First-principles data

fluorite-type lanthanum dihydride, +1% biaxial (001) strain at constant perpendicular cell length | GGA-PBEsol | average distance from each atom to its closest neighbor 2.439 Å | d_min(La–first shell) 2.439 Å | maximum first-shell La–neighbour separation r_max 2.439 Å
ordered In0.5Al0.5N in No. 160, +3% biaxial (0001) strain at constant perpendicular cell length | GGA-PBEsol | average distance from each atom to its closest neighbor 1.984 Å | d_min(N–first shell) 1.883 Å | maximum first-shell N–neighbour separation r_max 2.204 Å
β-Sn in I41/amd, +2.4% biaxial strain in the (001) plane, other dimensions held | GGA-PBEsol | average distance from each atom to its closest neighbor 3.083 Å | d_min(Sn–first shell) 3.083 Å | maximum first-shell Sn–neighbour separation r_max 3.176 Å
SnZr3 in No. 223, keeping the Nb3Sn lattice | r²SCAN | average distance from each atom to its closest neighbor 2.729 Å | average distance from the Zr site to its 14 nearest neighbors 3.081 Å
Mg3As2 (magnesium arsenide) in No. 164, keeping the Mg3Sb2 lattice | GGA-PBEsol | average distance from each atom to its closest neighbor 2.837 Å | average distance from the As site to its 7 nearest neighbors 2.944 Å
Ca2N (dicalcium nitride) in No. 166, +1.5% biaxial (0001) strain at constant perpendicular cell length | GGA-PBEsol | average distance from each atom to its closest neighbor 2.422 Å | d_min(Ca–first shell) 2.422 Å | maximum first-shell Ca–neighbour separation r_max 2.422 Å
GaAlN2 in P4/mmm, on the lattice of ScAlN2 | GGA-PBEsol | average distance from each atom to its closest neighbor 2.147 Å | average distance from the Ga site to its 6 nearest neighbors 2.151 Å
chalcopyrite AgGaS2 in I-42d | GGA-PBEsol | average distance from each atom to its closest neighbor 2.340 Å | unit-cell parameter a 5.650 Å [observed: a = 5.755 Å]
calcium acetylide-I, +3% [110] uniaxial strain, lateral dimensions fixed | r²SCAN | average distance from each atom to its closest neighbor 1.695 Å | d_min(C–first shell) 1.255 Å | maximum first-shell C–neighbour separation r_max 1.255 Å
zincblende aluminum arsenide, +4.5% [001] uniaxial strain, lateral dimensions fixed | GGA-PBEsol | average distance from each atom to its closest neighbor 2.497 Å | d_min(As–first shell) 2.497 Å | maximum first-shell As–neighbour separation r_max 2.497 Å
Au2InSn in P-6m2, on the lattice of Au2AgSn | GGA-PBEsol (remark: doubtful) | average distance from each atom to its closest neighbor 2.767 Å
NbTi2CN2 in No. 156, keeping the Hf2NbCN2 lattice | GGA-PBEsol | average distance from each atom to its closest neighbor 2.219 Å | average distance from the Ti site to its 6 nearest neighbors 2.231 Å
O3-RhNaO2, +3% biaxial (11-20) strain at constant perpendicular cell length | GGA-PBEsol | average distance from each atom to its closest neighbor 2.168 Å | d_min(Rh–first shell) 2.078 Å | maximum first-shell Rh–neighbour separation r_max 2.094 Å
GaTi2C MAX phase, keeping the Ti2AlC lattice | GGA-PBEsol | average distance from each atom to its closest neighbor 2.287 Å | average distance from the Ga site to its 12 nearest neighbors 2.949 Å
zinc-blende GaAs in F-43m, -4.5% biaxial strain in the (111) plane, other dimensions held | GGA-PBEsol | average distance from each atom to its closest neighbor 2.372 Å | d_min(Ga–first shell) 2.372 Å | maximum first-shell Ga–neighbour separation r_max 2.402 Å
TiMo3N4 in No. 221, keeping the Hf3TiN4 lattice | GGA-PBEsol | average distance from each atom to its closest neighbor 2.222 Å | average distance from the Mo site to its 6 nearest neighbors 2.222 Å
zinc-blende CdTe in F-43m, +3% biaxial strain in the (001) plane, other dimensions held | GGA-PBEsol | average distance from each atom to its closest neighbor 2.858 Å | d_min(Cd–first shell) 2.858 Å | maximum first-shell Cd–neighbour separation r_max 2.858 Å
ScH2 in Fm-3m, on the lattice of LuH2 | GGA-PBEsol | average distance from each atom to its closest neighbor 2.149 Å | average distance from the Sc site to its 8 nearest neighbors 2.149 Å
GaSrSiH in No. 156 | GGA-PBEsol (remark: doubtful) | average distance from each atom to its closest neighbor 2.098 Å
HfSiC2 in No. 160, +1% biaxial (0001) strain at constant perpendicular cell length | GGA-PBEsol | average distance from each atom to its closest neighbor 1.975 Å | d_min(Si–first shell) 1.894 Å | maximum first-shell Si–neighbour separation r_max 2.003 Å
rocksalt scandium arsenide, +2% biaxial (001) strain at constant perpendicular cell length | GGA-PBEsol | average distance from each atom to its closest neighbor 2.705 Å | d_min(As–first shell) 2.705 Å | maximum first-shell As–neighbour separation r_max 2.759 Å
KYS2 in R-3m, on the lattice of KBiS2 | GGA-PBEsol | average distance from each atom to its closest neighbor 2.889 Å | average distance from the Y site to its 6 nearest neighbors 2.773 Å
2H-silicon carbide, +1.6% biaxial (11-20) strain at constant perpendicular cell length | GGA-PBEsol | average distance from each atom to its closest neighbor 1.898 Å | d_min(Si–first shell) 1.898 Å | maximum first-shell Si–neighbour separation r_max 1.924 Å
NiAs-type IrSn in P63/mmc, +1.6% biaxial strain in the (0001) plane, other dimensions held | GGA-PBEsol | average distance from each atom to its closest neighbor 2.722 Å | d_min(Ir–first shell) 2.722 Å | maximum first-shell Ir–neighbour separation r_max 2.798 Å
fluorite-type Ga2Pt in No. 225, +2.25% [110]/[001] shear strain | GGA-PBEsol | average distance from each atom to its closest neighbor 2.557 Å | d_min(Pt–first shell) 2.557 Å | maximum first-shell Pt–neighbour separation r_max 2.570 Å
TiOS in No. 198, keeping the ZrOS lattice | GGA-PBEsol | average distance from each atom to its closest neighbor 2.163 Å | average distance from the Ti site to its 3 nearest neighbors 2.054 Å
NiRuNbSi2 in No. 119, keeping the ZrRuNiSi2 lattice | GGA-PBEsol | average distance from each atom to its closest neighbor 2.435 Å | average distance from the Nb site to its 16 nearest neighbors 3.023 Å
Cd2CaP2 in No. 164, +2.4% biaxial (0001) strain at constant perpendicular cell length | GGA-PBEsol | average distance from each atom to its closest neighbor 2.721 Å | d_min(P–first shell) 2.647 Å | maximum first-shell P–neighbour separation r_max 3.016 Å
Zr2NbCN2 in P-3m1, on the lattice of Zr2VCN2 | r²SCAN | average distance from each atom to its closest neighbor 2.228 Å | average distance from the Nb site to its 6 nearest neighbors 2.195 Å
zincblende gallium antimonide in No. 216, +3% [001] uniaxial strain, lateral dimensions fixed | GGA-PBEsol | average distance from each atom to its closest neighbor 2.672 Å | d_min(Ga–first shell) 2.672 Å | maximum first-shell Ga–neighbour separation r_max 2.672 Å
NbC (niobium monocarbide) in No. 221, keeping the NbO lattice | r²SCAN | average distance from each atom to its closest neighbor 2.109 Å | average distance from the C site to its 4 nearest neighbors 2.109 Å
TiSiO4 (titanium orthosilicate) in No. 82, keeping the GeSiO4 lattice | r²SCAN | average distance from each atom to its closest neighbor 1.649 Å | average distance from the Ti site to its 4 nearest neighbors 1.803 Å